| compound | system | method | remark | result |
|---|---|---|---|---|
| Ge(110), with one H on each top Ge atom | etch step (*Ge)(*GeH)Ge(OH)2 + H2O(g) → (*Ge)Ge(OH)3 + *GeH2 (H2O breaking the Ge-Ge chain bond; once the site has reacted with 1 H2O), 1.36 nm² cell | transition-state theory on HSE06-D3(BJ)//r2SCAN+rVV10 with a ωB97M-V cluster correction | r2SCAN+rVV10 missed its lab check on barriers | log10 of the rate of crossing the barrier in s⁻¹ (from the gas at 1 Torr, per free site, 25 °C) -20.2; log10 of the rate of crossing the barrier in s⁻¹ (from the gas at 1 Torr, per free site, 250 °C) -10.6; log10 of the rate of crossing the barrier in s⁻¹ (from the gas at 1 Torr, per free site, 600 °C) -5.3; log10 of the rate constant of crossing the barrier in s⁻¹ (from the adsorbed state, 25 °C) -16.3; log10 of the rate constant of crossing the barrier in s⁻¹ (from the adsorbed state, 250 °C) -4.1; log10 of the rate constant of crossing the barrier in s⁻¹ (from the adsorbed state, 600 °C) 2.5 |
| amorphous Al₂O₃ (7.2 F nm⁻²) | ligand transfer F* + SiBr4 → Br* + SiFBr3, which hands Br to a top Al atom (originally bonded to 2 O and 2 F), in-plane supercell area: 1.11 nm2 | transition-state theory on HSE06-D3(BJ)//r2SCAN+rVV10 | r2SCAN+rVV10 missed its lab check on barriers; one patch of a glass that a learned potential made; the surface is metastable, as it has a lower form | log10 of the rate of crossing the barrier in s⁻¹ (from the gas at 1 Torr, per free site, 150 °C) 0.0; log10 of the rate of crossing the barrier in s⁻¹ (from the gas at 1 Torr, per free site, 250 °C) 0.1; log10 of the rate of crossing the barrier in s⁻¹ (from the gas at 1 Torr, per free site, 350 °C) 0.1; log10 of the rate constant of crossing the barrier in s⁻¹ (from the adsorbed state, 150 °C) 2.6; log10 of the rate constant of crossing the barrier in s⁻¹ (from the adsorbed state, 250 °C) 4.4; log10 of the rate constant of crossing the barrier in s⁻¹ (from the adsorbed state, 350 °C) 5.6 |